{"formula": "isolated slab with 6 metal-atom layers built from bulk ferroelectric Pca21 Hf0.5Zr0.5O2 in the (001) orientation", "case": "polar axis c, Hf and Zr in alternate planes, 1×2 cell, with 2 × (OH⁻ added on the positive face and H⁺ added on the negative face), doped with 2 Gd for Hf and 1 O vacancy per 53 Å² cell, dopants in the outermost cation layer at the polarization's positive face", "xc": "LDA on r2SCAN+rVV10 geometries", "remark": "not checked against measurements; includes a lasting rearrangement of the host; sensitive to the arrangement of H", "dopant-induced shift in the vacuum-level step ΔE_vac (P+ surface minus P− surface) [eV]": -0.02}
{"formula": "a free-standing (001) film of 6 cation layers cut from polar orthorhombic (Pca21) HfO2", "case": "polar axis c, 1×2 cell, with 2 × (OH⁻ added on the positive face and H⁺ added on the negative face), doped with 1 Nb for Hf and 1 N for O per 52 Å² cell, dopants in the middle layers", "xc": "r2SCAN on r2SCAN+rVV10 geometries", "remark": "not checked against measurements; sensitive to the arrangement of H; its sign can depend on which middle layer the dopants took", "dopant-induced shift in the vacuum-level step ΔE_vac (P+ surface minus P− surface) [eV]": 0.14}
{"formula": "a free-standing (001) film of 6 cation layers cut from polar orthorhombic (Pca21) HfO2", "case": "polar axis c, 1×2 cell, with 2 × (OH⁻ added on the positive face and H⁺ added on the negative face), doped with 2 Nd for Hf and 1 O vacancy per 52 Å² cell, dopants in the middle layers", "xc": "PBEsol on r2SCAN+rVV10 geometries", "remark": "not checked against measurements; the doped film is only metastable; sensitive to the arrangement of H; its sign can depend on which middle layer the dopants took", "dopant-induced shift in the vacuum-level step ΔE_vac (P+ surface minus P− surface) [eV]": -1.40}
{"formula": "isolated slab with 6 metal-atom layers built from bulk ferroelectric Pca21 HfO2 in the (001) orientation", "case": "polar axis c, 1×2 cell, with 2 × (OH⁻ added on the positive face and H⁺ added on the negative face), doped with 2 In for Hf and 1 O vacancy per 52 Å² cell, dopants in the middle layers", "xc": "PBEsol on r2SCAN+rVV10 geometries", "remark": "not checked against measurements; sensitive to the arrangement of H; its sign can depend on which middle layer the dopants took", "dopant-induced shift in the vacuum-level step ΔE_vac (P+ surface minus P− surface) [eV]": -1.36}
{"formula": "a free-standing (001) film of 6 cation layers cut from polar orthorhombic (Pca21) HfO2", "case": "polar axis c, 1×2 cell, with 2 × (OH⁻ added on the positive face and H⁺ added on the negative face), doped with 1 Al for Hf and 1 interstitial H per 52 Å² cell, dopants in the middle layers", "xc": "LDA on r2SCAN+rVV10 geometries", "remark": "not checked against measurements; sensitive to the arrangement of H; its sign can depend on which middle layer the dopants took", "dopant-induced shift in the vacuum-level step ΔE_vac (P+ surface minus P− surface) [eV]": 0.08}
{"formula": "a free-standing (001) film of 6 cation layers cut from polar orthorhombic (Pca21) ZrO2", "case": "polar axis c, 1×2 cell, with 2 × (OH⁻ added on the positive face and H⁺ added on the negative face), doped with 1 Al for Zr and 1 interstitial H per 53 Å² cell, dopants in the outermost cation layer at the polarization's positive face", "xc": "LDA on r2SCAN+rVV10 geometries", "remark": "not checked against measurements; sensitive to the arrangement of H", "dopant-induced shift in the vacuum-level step ΔE_vac (P+ surface minus P− surface) [eV]": -0.26}
{"formula": "a free-standing (001) film of 6 cation layers cut from polar orthorhombic (Pca21) HfO2", "case": "polar axis c, 1×2 cell, with 2 × (OH⁻ added on the positive face and H⁺ added on the negative face), doped with 2 La for Hf and 1 O vacancy per 52 Å² cell, dopants in the outermost cation layer at the polarization's negative face", "xc": "r2SCAN on r2SCAN+rVV10 geometries", "remark": "not checked against measurements; includes a lasting rearrangement of the host; sensitive to the arrangement of H", "dopant-induced shift in the vacuum-level step ΔE_vac (P+ surface minus P− surface) [eV]": 0.43}
{"formula": "isolated slab with 6 metal-atom layers built from bulk ferroelectric Pca21 HfO2 in the (001) orientation", "case": "polar axis c, 1×2 cell, with 2 × (OH⁻ added on the positive face and H⁺ added on the negative face), doped with 1 Ca for Hf and 1 O vacancy per 52 Å² cell, dopants in the outermost cation layer at the polarization's positive face", "xc": "r2SCAN+rVV10", "remark": "not checked against measurements; sensitive to the arrangement of H", "dopant-induced shift in the vacuum-level step ΔE_vac (P+ surface minus P− surface) [eV]": 0.81}
{"formula": "isolated slab with 6 metal-atom layers built from bulk ferroelectric Pca21 HfO2 in the (001) orientation", "case": "polar axis c, 1×2 cell, with 2 × (OH⁻ added on the positive face and H⁺ added on the negative face), doped with 1 Mg for Hf and 1 O vacancy per 52 Å² cell, dopants in the outermost cation layer at the polarization's negative face", "xc": "LDA on r2SCAN+rVV10 geometries", "remark": "not checked against measurements; sensitive to the arrangement of H", "dopant-induced shift in the vacuum-level step ΔE_vac (P+ surface minus P− surface) [eV]": -0.08}
{"formula": "isolated slab with 6 metal-atom layers built from bulk ferroelectric Pca21 HfO2 in the (001) orientation", "case": "polar axis c, 1×2 cell, with 2 × (OH⁻ added on the positive face and H⁺ added on the negative face), doped with 1 Be for Hf and 1 O vacancy per 52 Å² cell, dopants in the middle layers", "xc": "r2SCAN+rVV10", "remark": "not checked against measurements; the doped film is only metastable; sensitive to the arrangement of H; its sign can depend on which middle layer the dopants took", "dopant-induced shift in the vacuum-level step ΔE_vac (P+ surface minus P− surface) [eV]": 0.50}
{"formula": "isolated slab with 6 metal-atom layers built from bulk ferroelectric Pca21 HfO2 in the (001) orientation", "case": "polar axis c, 1×2 cell, with 2 × (OH⁻ added on the positive face and H⁺ added on the negative face), doped with 1 Ce for Hf per 52 Å² cell, dopants in the middle layers", "xc": "PBEsol on r2SCAN+rVV10 geometries", "remark": "not checked against measurements; includes a lasting rearrangement of the host; sensitive to the arrangement of H; its sign can depend on which middle layer the dopants took", "dopant-induced shift in the vacuum-level step ΔE_vac (P+ surface minus P− surface) [eV]": 0.19}
{"formula": "isolated slab with 6 metal-atom layers built from bulk ferroelectric Pca21 Hf0.5Zr0.5O2 in the (001) orientation", "case": "polar axis c, Hf and Zr in alternate planes, 1×2 cell, with 2 × (OH⁻ added on the positive face and H⁺ added on the negative face), doped with 1 Ge for Hf per 53 Å² cell, dopants in the middle layers", "xc": "r2SCAN on r2SCAN+rVV10 geometries", "remark": "not checked against measurements; sensitive to the arrangement of H; its sign can depend on which middle layer the dopants took", "dopant-induced shift in the vacuum-level step ΔE_vac (P+ surface minus P− surface) [eV]": 0.47}
{"formula": "isolated slab with 6 metal-atom layers built from bulk ferroelectric Pca21 Hf0.5Zr0.5O2 in the (100) orientation", "case": "polar axis c, Hf and Zr in alternate planes, 1×2 cell, bare, doped with 1 Ti for Hf per 51 Å² cell, dopants in the middle layers", "xc": "r2SCAN on r2SCAN+rVV10 geometries", "remark": "not checked against measurements; the doped film is only metastable; its sign can depend on which middle layer the dopants took", "doping-induced shift in the vacuum-level offset (high-E_vac side minus low-E_vac side, as assigned before doping) [eV]": -0.01}
{"formula": "a free-standing (001) film of 6 cation layers cut from polar orthorhombic (Pca21) HfO2", "case": "polar axis c, 1×2 cell, with 2 × (OH⁻ added on the positive face and H⁺ added on the negative face), doped with 1 Zr for Hf per 52 Å² cell, dopants in the outermost cation layer at the polarization's positive face", "xc": "LDA on r2SCAN+rVV10 geometries", "remark": "not checked against measurements; sensitive to the arrangement of H", "dopant-induced shift in the vacuum-level step ΔE_vac (P+ surface minus P− surface) [eV]": 0.01}
{"formula": "a free-standing (001) film of 6 cation layers cut from polar orthorhombic (Pca21) HfO2", "case": "polar axis c, 1×2 cell, with 2 × (OH⁻ added on the positive face and H⁺ added on the negative face), doped with 2 Lu for Hf and 1 O vacancy per 52 Å² cell, dopants in the middle layers", "xc": "r2SCAN on r2SCAN+rVV10 geometries", "remark": "not checked against measurements; sensitive to the arrangement of H; its sign can depend on which middle layer the dopants took", "dopant-induced shift in the vacuum-level step ΔE_vac (P+ surface minus P− surface) [eV]": -1.49}
{"formula": "isolated slab with 6 metal-atom layers built from bulk ferroelectric Pca21 HfO2 in the (001) orientation", "case": "polar axis c, 1×2 cell, with 2 × (OH⁻ added on the positive face and H⁺ added on the negative face), doped with 1 Ti for Hf per 52 Å² cell, dopants in the outermost cation layer at the polarization's positive face", "xc": "r2SCAN+rVV10", "remark": "not checked against measurements; sensitive to the arrangement of H", "dopant-induced shift in the vacuum-level step ΔE_vac (P+ surface minus P− surface) [eV]": -0.11}